rev-vdW-DF2//r2SCAN+rVV10 gives the reaction HfH2* + F* + H2(g) → HfH3* + HF(g) at the added Hf atom (originally bonded to 6 F) on HfF4(100) with one added HfF4 unit (1.52 nm² cell) (remark: not checked against measurements) a reaction energy of the ligand's uptake of 1.93 eV.
DD-r2SCAN gives Ge on Al's site next to Zn on Al's site in α-Al2O3 in R-3c (in its lowest form at each charge) (remark: not checked against measurements) a lowest principal value of the elastic dipole (positive if it expands the crystal) (charge 0) of 8.6 eV, a middle principal value of the elastic dipole (positive if it expands the crystal) (charge 0) of 11.0 eV and a highest principal value of the elastic dipole (positive if it expands the crystal) (charge 0) of 11.0 eV.
PBEsol ΔSCF on r2SCAN+rVV10 geometries predicts that a C atom (in C5H13O2Si; bonded to 2 H, C and Si) of reacted Si(nPr)(OMe)3 (split into C5H13O2Si (on W) and CH3O (on W)) on bare (110)-oriented tungsten surface (surface coverage 0.67 nm⁻²) (remark: its lab check passed, but had no case like this; other products may be lower) has a core-level C 1s binding energy (from the Fermi level, calibrated to one measured line) of 284.34 eV.
ωB97X-D3(BJ) (ωB97X-V for some structures) predicts that the product complex of the gas-phase ligand exchange MoH2Cl3 + AlH3 → MoH3Cl2 + AlH2Cl (doublet) has an entropy at 298 K and 1 bar relative to the separated reactants of -154.9 J/(mol K).
HISS predicts that a vacancy on the Ga site near the interface of Al$_2$O$_3$ and In$_{0.5}$Ga$_{0.5}$As (110) (5.0 Å into the In0.5Ga0.5As from interface 1, the upper (110) face of In0.5Ga0.5As against Al2O3, at a site bonded to 4 As, Fermi level at the VBM of In0.5Ga0.5As, against α-Ga) (remark: one site in one model; the defect moves or rebonds away from this site; a hybrid's energy for a metal is a doubtful reference; not checked against measurements) has a formation energy (charge +1) of 2.74 eV.
DD-PBE0 + transition-state theory with r2SCAN prefactors predicts that vacant O site in amorphous In–Zn oxide (In:Zn = 2:1) (average over sites) (remark: a learned potential made the glass; not checked against measurements) has a log10 of the lowest-barrier hop's rate per second (charge +2, the vacancy moves, at 100 °C) of 4.0 and a log10 of the lowest-barrier hop's rate per second (charge +2, the vacancy moves, at 250 °C) of 6.6.
PBEsol ΔSCF on r2SCAN+rVV10 geometries predicts that a surface Ge atom (bonded to 2 Ge, and to 2 O of the adsorbate; 1.6 Å below the adsorbate-free surface's top heavy atom) beside reacted RuO4 (turned into HO4Ru (with H from the slab, on Ge)) on Ge(100)-(2×1) with every dimer capped by one OH and one H, the OH groups aligned on one side of the row (surface coverage 0.78 nm⁻²) (remark: its lab check passed, but had no case like this; a 3p hole stands in for the 3d one; other products may be lower) has a core-level Ge 3d5/2 binding energy (from the vacuum level of the adsorbate-free surface, calibrated to one measured line) of 34.68 eV and a core-level Ge 3d5/2 binding-energy shift (relative to the substrate's own line) of 0.81 eV.
DFT-r2SCAN gives Pd on Ga's site in Ga3AlP4 in P-43m (an ordered alloy) a Bader charge of the Pd atom (defect charge -2) of -0.13 e and a Bader charge of the Pd atom (defect charge -3) of -0.26 e.
DFT-HSE06 gives a defect pair of Al at a substitutional site and Sn at a substitutional site in C in Fd$\bar{3}$m (lowest-energy structure taken separately for each charge) a lowest principal value of the elastic dipole (positive if it expands the crystal) (charge 0) of 54.3 eV, a middle principal value of the elastic dipole (positive if it expands the crystal) (charge 0) of 76.0 eV and a highest principal value of the elastic dipole (positive if it expands the crystal) (charge 0) of 78.4 eV.
one-shot HSE06 on r2SCAN+rVV10 orbitals and geometries predicts that a free-standing (001) film of 6 cation layers cut from monoclinic (P21/c) Hf0.5Zr0.5O2 (Hf and Zr in alternate planes, 2×1 cell, bare, doped with 2 Nd for Hf and 1 O vacancy per 53 Å² cell, dopants in the outermost cation layer at the face with the lower vacuum level before doping) (remark: not checked against measurements; includes a lasting rearrangement of the host; the k-mesh can miss a band edge; 4f levels left out) has an ionisation energy (face with the higher vacuum level before doping) of 8.86 eV, an ionisation energy (face with the lower vacuum level before doping) of 6.95 eV, an electron affinity (face with the higher vacuum level before doping) of 3.56 eV, an electron affinity (face with the lower vacuum level before doping) of 1.65 eV and a calculated band gap (counting any surface states) of 5.30 eV.
r2SCAN+rVV10 gives 3.12 cat.% Sr-doped tetragonal ZrO$_2$ (P42/nmc) with 1.56% compensating plus 1.56% uncompensated vacancies on the O sites (stress-free, Zr$_{31}$SrO$_{62}$ SQS supercell, one configuration) a mean Bader charge of Sr of 1.59 e, a mean Bader charge of Zr of 2.65 e and a mean Bader charge of O of -1.35 e.
rev-vdW-DF2 with HSE06 band edges predicts that K substituting for Nb in B-Nb$_2$O$_5$ in C2/c (chemical potentials referenced to the elemental phases) (remark: not converged with the cell's size; not checked against measurements) has a formation energy with Fermi level in mid gap of 9.28 eV and a most stable charge with Fermi level in mid gap of -2 e.
PBEsol on HSE06 geometries predicts that a defect pair of La substituting for Zr and a H interstitial in zircon (ZrSiO$_4$) (charge -1, spin 1/2, about C1 symmetry, nucleus: Zr with 8 O at 2.15 to 2.36 Å, with the most spin) (remark: hardly checked against measurements for such a metal; this charge is never the stable one; the orbital term is left out, and may be large; the isotropic part lacks core polarization) has an axial ⁹¹Zr hyperfine coupling b (A∥ = a + 2b) of 20.2 MHz.
RPBE//rev-vdW-DF2 predicts that the reaction Al(N(CH3)2)2* + RuCl4* → Al(N(CH3)2)2Cl* + RuCl3* on Al/Ru-terminated RuAl(110) has an activation barrier from the separately adsorbed reactants of 0.51 eV.
LDA on r2SCAN+rVV10 geometries gives an unsupported (101) nanosheet comprising 5 cationic layers of t-Hf$_{0.5}$Zr$_{0.5}$O$_2$ (P42/nmc) (indexed with a = 3.6 Å, b = 3.6 Å, c = 5.2 Å, Hf and Zr on alternating planes, each surface with 4 NH in place of O per 45 Å²) (remark: not checked against measurements; the bare film is only metastable) an energy change from the bare film (per O replaced by NH, taking up NH3 and giving off H2O, negative if favorable) of 0.980 eV.
r2SCAN with semicore states gives an O atom (bonded to 2 In and 2 Zn at 1.94 to 2.24 Å) in amorphous In-Zn oxide (In:Zn = 5:1) (defect-free, quenched sample 7) (remark: such values missed their lab check; a learned potential made the glass) a quadrupole coupling C_Q of ¹⁷O of -1.80 MHz.
PBEsol on HSE06 geometries gives Al on Ti's site next to F on O's site in anatase TiO2 in I41/amd (charge +1, spin 1/2, about C1 symmetry, nucleus: O with 1 Al at 1.94 Å and 2 Ti at 2.07 to 2.28 Å, with the most spin) (remark: a lower, rearranged state exists) an isotropic ¹⁷O hyperfine coupling a of -26.8 MHz, an axial ¹⁷O hyperfine coupling b (A∥ = a + 2b) of -99.5 MHz, a quadrupole coupling eQVzz/h of ¹⁷O of -10.4 MHz and a net spin on the atom (in its Voronoi cell) of 0.686 electrons.
RPBE//rev-vdW-DF2 predicts that H loss from adsorbed (CH3)2NNH2 to give CH3N(CH2)NH2* and H* on Ru(0001) after preadsorption of 1.9 C5H5 per nm² (1.59 nm² cell) (remark: any barrier to entering the layer is left out) has an energy of the transition state relative to the gas-phase reactant of 1.01 eV.
HSE06 (relaxed in HSE06) gives hydrogen interstitial (H_i) in amorphous In-Sn oxide with In:Sn = 5:1 (Δμ = 0 relative to ½H$_2$, E$_F$ = CBM, sample 3 with 155 atoms) (remark: a learned potential made the glass; the activation energy is too high, to judge by measurements on In-Ga-Zn oxides) a lowest formation energy plus long-range migration barrier (charge +1) of -0.29 eV.
optB88-vdW//rev-vdW-DF2 predicts that CH$_3$CH$_2$CCH/CoSi$_2$(110) with mixed Co/Si termination (remark: the same calculation in rev-vdW-DF2 missed its lab check on binding energies) has a harmonic free energy of adsorption at 10 Pa (200 °C) of -1.14 eV, a harmonic free energy of adsorption at 10 Pa (300 °C) of -0.85 eV and a harmonic free energy of adsorption at 10 Pa (400 °C) of -0.56 eV.
ωB97M-V/SMD//B3LYP-D4 with no outer waters gives [Ni(C$_3$H$_4$N$_2$)$_3$(H$_2$O)$_3$]²⁺(aq) (octahedral, triplet, ligand bound by 3 ring N, protonated at ring N ×3; ligand, in any protonation state: imidazole) a lowest Wiberg bond order from Ni to the ligand's ring N of 0.22, a highest Wiberg bond order from Ni to the ligand's ring N of 0.23 and a Wiberg bond order from Ni to water of 0.13.
DFT-PBEsol predicts that a N adatom on Hf(0001) (remark: not checked against measurements) has an adsorption energy from the free atom (negative if bound) of -8.630 eV.
r2SCAN+rVV10 predicts that the reaction O-BiCl2* + Sb(SiMe3)3 → O-BiCl(Sb(SiMe3)2)* + SiMe3Cl (ligand swap with a co-reactant; following O-H* + BiCl3 → O-BiCl2* + HCl; the grafted Bi is bonded to one O of the surface) on α-cristobalite SiO$_2$(101) surface with a single-silanol density of 4.9 nm⁻² (1.63 nm² simulation cell) has a Bader charge of the reacting Bi atom at the transition state of 1.42 e, a Bader charge of the reacting Cl atom at the transition state of -0.72 e, a Bader charge of the reacting Sb atom at the transition state of -0.45 e and a Bader charge of the reacting Si atom at the transition state of 2.66 e.
LAK on r2SCAN geometries gives InAlP2 (P-4m2) with Si on 6.25% of the In sites (6.8×10²⁰ cm⁻³) (ordered alloy, periodic array of neutral dopants, at the undoped r2SCAN lattice, no spin-orbit coupling) (remark: not checked against measurements) an energy of the conduction valley at 0.21 of the way from Γ to Z relative to the band edge (undoped host) of 0.137 eV, a change on doping in the energy of the conduction valley at 0.21 of the way from Γ to Z relative to the band edge of -0.047 eV, an energy of the conduction valley at R relative to the band edge (undoped host) of 0.323 eV and a change on doping in the energy of the conduction valley at R relative to the band edge of -0.145 eV.